Simulation summary

Within r2SCAN+rVV10, the reaction W-O + HBr → W-Br + H-O of one molecule with one W-O bond in amorphous-phase WO<sub>3</sub> (at one 1.91 Å bond picked as typical, with the attacked W bonded to 5 O, and the leaving O to 2 W at an angle of 108° to the bond, with the molecule beside it, before it reacts) (remark: a learned potential made the glass; its cells are open ones, with large voids) is found to have a net atomic charge on the attacked W (Bader) of 2.98 e, a net atomic charge of the leaving O from Bader analysis of -1.05 e, a net atomic charge of the molecule's Br from Bader analysis of -0.30 e and a net Bader charge on the transferring H of 0.32 e.